Computed values

Within DFT-r2SCAN, CuIrRhHf in Pmmm, no. 47 is found to have a minimum Hf–Rh interatomic distance of 2.71 Å and a minimum Ir–Cu interatomic distance of 2.71 Å.
Within DFT-r2SCAN, Sc₃Mg₄S₈ in C2/m, no. 12 is found to have a minimum Mg–S interatomic distance of 2.54 Å and a minimum Sc–S interatomic distance of 2.59 Å.
In3Sn2 in R-3m was studied in DFT-r2SCAN, where its In–In nearest-neighbor distance equals 3.34 Å and its Sn–Sn nearest-neighbor distance equals 3.34 Å.
C₆H₆ClO₂PSn in P-1, no. 2 was studied in r2SCAN+rVV10, where its minimum H–C interatomic distance equals 1.08 Å, its C–C nearest-neighbor distance equals 1.39 Å, its minimum H–P interatomic distance equals 1.41 Å, its minimum P–O interatomic distance equals 1.52 Å, its minimum Sn–O interatomic distance equals 2.12 Å and its minimum Sn–Cl interatomic distance equals 2.55 Å.
AlAu₅Sc₄ in P4/mmm, no. 123 was studied in DFT-r2SCAN, where its minimum Au–Al interatomic distance equals 2.82 Å and its minimum Sc–Au interatomic distance equals 2.90 Å.
Within DFT-r2SCAN, TiMoGaC in P63mc is found to have a minimum Ti–C interatomic distance of 2.09 Å, a minimum Mo–C interatomic distance of 2.12 Å and a minimum Mo–Ga interatomic distance of 2.76 Å.
Within DFT-r2SCAN, Pd₅NbTi₆ in Immm, no. 71 is found to have a minimum Ti–Pd interatomic distance of 2.65 Å and a minimum Ti–Nb interatomic distance of 2.71 Å.
Au₃Cr in Pmmn, no. 59 was studied in DFT-r2SCAN, where its Au–Au nearest-neighbor distance equals 2.83 Å and its minimum Cr–Au interatomic distance equals 2.85 Å.
monoclinic libethenite (dicopper hydroxide phosphate) was studied in DFT-r2SCAN, where its minimum H–O interatomic distance equals 0.97 Å, its minimum P–O interatomic distance equals 1.52 Å and its minimum Cu–O interatomic distance equals 1.92 Å.
Within r2SCAN+rVV10, RbLiCdS2 in I-4m2 is found to have a minimum Cd–S interatomic distance of 2.54 Å, a minimum Li–S interatomic distance of 2.54 Å and a minimum Rb–S interatomic distance of 3.55 Å.
CuCd2NpO6 in C2/m was studied in r2SCAN+U, where its minimum Np–O interatomic distance equals 1.94 Å, its minimum Cu–O interatomic distance equals 1.95 Å and its minimum Cd–O interatomic distance equals 2.16 Å.
Within DFT-r2SCAN, gallium orthotantalate in Pbcn, no. 60 is found to have a minimum Ta–O interatomic distance of 1.91 Å and a minimum Ga–O interatomic distance of 1.94 Å.
Ba2TaN3 in Cmce was studied in DFT-r2SCAN, where its minimum Ta–N interatomic distance equals 1.91 Å and its minimum Ba–N interatomic distance equals 2.77 Å.
HfNaRbS₃ in C2/c, no. 15 was studied in r2SCAN+rVV10, where its minimum Hf–S interatomic distance equals 2.34 Å, its minimum Na–S interatomic distance equals 2.70 Å and its minimum Rb–S interatomic distance equals 3.41 Å.
C₁₆H₁₂Ca₃N₂O₁₆ in P-1, no. 2 was studied in r2SCAN+rVV10, where its minimum O–H interatomic distance equals 0.98 Å, its minimum C–H interatomic distance equals 1.08 Å, its minimum C–O interatomic distance equals 1.25 Å, its minimum C–N interatomic distance equals 1.33 Å, its C–C nearest-neighbor distance equals 1.39 Å and its minimum Ca–O interatomic distance equals 2.27 Å.
Within DFT-r2SCAN, Ir₃ScBa₄O₁₂ in R-3m, no. 166 is found to have a minimum Ir–O interatomic distance of 1.96 Å, a minimum Sc–O interatomic distance of 2.09 Å and a minimum Ba–O interatomic distance of 2.87 Å.
Nd₂Sb in I4/mmm, no. 139 was studied in r2SCAN+rVV10, where its Nd–Nd nearest-neighbor distance equals 3.21 Å and its minimum Nd–Sb interatomic distance equals 3.23 Å.
Within DFT-r2SCAN, Ga₂CuPd₄Fe in P4/mmm, no. 123 is found to have a minimum Fe–Pd interatomic distance of 2.63 Å, a minimum Pd–Ga interatomic distance of 2.63 Å and a minimum Pd–Cu interatomic distance of 2.64 Å.
Within DFT-r2SCAN, VCaLi₃N₃ in R-3, no. 148 is found to have a minimum V–N interatomic distance of 1.78 Å, a minimum Li–N interatomic distance of 1.98 Å and a minimum Ca–N interatomic distance of 2.52 Å.
Within DFT-r2SCAN, CoKS₂ in P-3m1, no. 164 is found to have a minimum Co–S interatomic distance of 2.31 Å and a minimum K–S interatomic distance of 3.11 Å.
Within DFT-r2SCAN, Al₂PtAcGe in I4mm, no. 107 is found to have a minimum Pt–Al interatomic distance of 2.48 Å, a minimum Pt–Ge interatomic distance of 2.57 Å and a minimum Ac–Ge interatomic distance of 3.24 Å.
ZnMg₃La₄ in P4/mmm, no. 123 was studied in DFT-r2SCAN, where its minimum La–Zn interatomic distance equals 3.25 Å and its minimum La–Mg interatomic distance equals 3.42 Å.
TaTl₂Br₂Cl₄ in C2/m, no. 12 was studied in r2SCAN+rVV10, where its minimum Ta–Cl interatomic distance equals 2.39 Å, its minimum Ta–Br interatomic distance equals 2.59 Å and its minimum Tl–Br interatomic distance equals 3.40 Å.
Within r2SCAN+U, PuNp₂F₁₁ in Ibam, no. 72 is found to have a minimum Np–F interatomic distance of 2.17 Å and a minimum Pu–F interatomic distance of 2.38 Å.
Co₃TaSc₂ in Cmmm, no. 65 was studied in DFT-r2SCAN, where its minimum Ta–Co interatomic distance equals 2.58 Å and its minimum Sc–Co interatomic distance equals 2.70 Å.
Dy₂CeRb₃S₆ in C2/m, no. 12 was studied in r2SCAN+rVV10, where its minimum Dy–S interatomic distance equals 2.77 Å, its minimum Ce–S interatomic distance equals 2.86 Å and its minimum Rb–S interatomic distance equals 3.27 Å.
Within DFT-r2SCAN, In₅Au₆Ca in C2/m, no. 12 is found to have a minimum Au–In interatomic distance of 2.72 Å and a minimum Ca–Au interatomic distance of 3.02 Å.
ScCa₄Se₅ in I4/mmm, no. 139 was studied in r2SCAN+rVV10, where its minimum Sc–Se interatomic distance equals 2.77 Å and its minimum Ca–Se interatomic distance equals 2.85 Å.
Within r2SCAN+U, PuHF₄ in Cmcm, no. 63 is found to have a minimum H–F interatomic distance of 1.10 Å and a minimum Pu–F interatomic distance of 2.30 Å.
Within DFT-r2SCAN, Pd₂ZrSc in Cmcm, no. 63 is found to have a minimum Zr–Pd interatomic distance of 2.70 Å and a minimum Sc–Pd interatomic distance of 2.74 Å.
GaZn₄Ba₂Si₃ in P-4m2, no. 115 was studied in DFT-r2SCAN, where its minimum Zn–Si interatomic distance equals 2.56 Å, its minimum Zn–Ga interatomic distance equals 2.62 Å and its minimum Ba–Si interatomic distance equals 3.36 Å.
Within DFT-r2SCAN, HfRuAl in P-62m is found to have a minimum Ru–Al interatomic distance of 2.55 Å and a minimum Hf–Ru interatomic distance of 2.77 Å.